hexagonal GaNaCs2F6 was studied in r2SCAN meta-GGA, where its root-mean-square displacement of cesium along the c axis at 298 K equals 0.131 Å, its rms vibrational amplitude of cesium in a direction perpendicular to c at 298 K equals 0.120 Å, its root-mean-square displacement of sodium along the c axis at 298 K equals 0.108 Å, its rms vibrational amplitude of sodium in a direction perpendicular to c at 298 K equals 0.117 Å, its root-mean-square displacement of gallium along the c axis at 298 K equals 0.091 Å and its rms vibrational amplitude of gallium in a direction perpendicular to c at 298 K equals 0.094 Å.